First-principles data

MgAlGaSnAs₄ (I-4), pressure: 3 GPa; HISS; calculated smallest direct gap 2.262 eV
MgHg2Zn2Te5 (R3m), on the lattice of CdHg2Zn2Te5; r2SCAN+D3(BJ)-ATM; calculated smallest direct gap 0.623 eV
Ca₂NiPtGa (Imm2), pressure: 6 GPa; PBEsol; lowest optical phonon at the zone centre (negative if imaginary) 103.9 cm⁻¹
sodium tetraiodoaluminate (NaAlI₄) (I-4); r²SCAN (remark: without LO-TO splitting); top optical phonon 335 cm-1
NaLaAuSb (F-43m); WC; volume 26 Å³/atom
BaN6 (P21/m); PET-OMat-S (machine-learned potential); volume 17 Å³/atom
selenium dioxide (SeO₂) (Fdd2); PBEsol; calculated band gap 2.5 eV
ordered Si₁.₅Ge₁.₅N₄ (R-3m); r²SCAN; lowest optical phonon at the zone centre (negative if imaginary) 152.2 cm⁻¹; mean lattice thermal conductivity at 300 K 49.48 W/(m K); lattice thermal conductivity across the c axis at 300 K 48.73 W/(m K); lattice thermal conductivity along the c axis at 300 K 50.98 W/(m K); mean lattice thermal conductivity at 300 K with a single isotope of each element 52.43 W/(m K)